- hexagonal PaPtCu [#194]: r²SCAN wavelength (dip in reflectance) 530 nm, reflectance (dip in reflectance) 48 %